DFT results

mTASK run on MgYPd in P-62m finished: DOS within ~0.4 eV of EF = 0.652 states/eV per atom
PBEsol run on Rh6BaSi4 in No. 187 finished: DOS within ~0.4 eV of EF = 0.366 states/eV per atom
N12 run on Ni3PdN in No. 12 finished: DOS within ~0.4 eV of EF = 1.226 states/eV per atom
LDA run on Ni3Pd3AgBi in Amm2 finished: DOS within ~0.4 eV of EF = 1.153 states/eV per atom, largest single-site spin moment (m_max) = 0.012 μB
r²SCAN run on Ti2Ge in P31m, Zn substituting for Ge (site 1 of 2), 1 in 9 finished: DOS within ~0.4 eV of EF = 0.721 states/eV per atom
r²SCAN run on Ti3NbO8 in No. 8, neutral missing O atom (VO) (site 6 of 8), calculated in a cell of 36 atoms finished: DOS within ~0.4 eV of EF = 0.464 states/eV per atom
r²SCAN run on Ga4N2AsSb in No. 115, Te-for-Sb substitution (TeSb), 1 in every 4 substituted (remark: doubtful) finished: DOS within ~0.4 eV of EF = 0.157 states/eV per atom
HSE06 run on ZrMo2N3 in P63/mcm, Ru substituting for Mo, 1 in 12 finished: DOS within ~0.4 eV of EF = 0.352 states/eV per atom
r²SCAN run on Y3Ru3Ga8 in C2/m finished: DOS within ~0.4 eV of EF = 0.490 states/eV per atom
PBEsol run on AuPd2RhMg4 in No. 166 finished: DOS within ~0.4 eV of EF = 0.367 states/eV per atom
r²SCAN run on La2YPt2 in P4/mbm, neutral La interstitial, 30-atom cell finished: DOS within ~0.4 eV of EF = 0.854 states/eV per atom
HSEsol run on Ti3C2As in P63/mmc, neutral Ti vacancy (6-fold site), 48-atom cell finished: DOS within ~0.4 eV of EF = 0.335 states/eV per atom
r²SCAN+rVV10 run on LaPtCu4 in P-6m2, Co substituting for Pt, 1 in 6 finished: DOS within ~0.4 eV of EF = 0.458 states/eV per atom
SOGGA run on MoTi3N4 in No. 12 finished: DOS within ~0.4 eV of EF = 0.469 states/eV per atom
vdW-DF3-opt2 run on B20 nickel monosilicide finished: DOS within ~0.4 eV of EF = 0.347 states/eV per atom
r²SCAN+SOC run on InZr2N in No. 194, Cl-for-N substitution (ClN), 1 in every 8 substituted finished: DOS within ~0.4 eV of EF = 0.416 states/eV per atom
SCAN run on AlB2-type vanadium diboride in No. 191 finished: DOS within ~0.4 eV of EF = 0.367 states/eV per atom
optB88-vdW run on SnWS4 in No. 1 finished: DOS within ~0.4 eV of EF = 0.448 states/eV per atom
PBEsol run on CaZn2Si2 in I4/mmm finished: DOS within ~0.4 eV of EF = 0.234 states/eV per atom
LDA run on 4Hb-TaS2 in P63/mmc finished: DOS within ~0.4 eV of EF = 0.531 states/eV per atom
optB86b-vdW run on Mn4FeNi15 in P4/mmm finished: DOS within ~0.4 eV of EF = 1.021 states/eV per atom, near-EF spin polarization = 5.38 %, largest single-site spin moment (m_max) = 3.132 μB
LDA run on CuCoLa2C in No. 123, neutral antisite Co on the C sublattice (CoC), calculated in a cell of 30 atoms finished: DOS within ~0.4 eV of EF = 0.681 states/eV per atom
LAK run on SnGe3 in No. 166, Si-for-Sn substitution (SiSn), 1 in every 8 substituted finished: DOS within ~0.4 eV of EF = 0.052 states/eV per atom
PBEsol run on In2Cu2AgNi in No. 156, Au-for-Ag substitution (AuAg), 1 in every 6 substituted finished: DOS within ~0.4 eV of EF = 0.343 states/eV per atom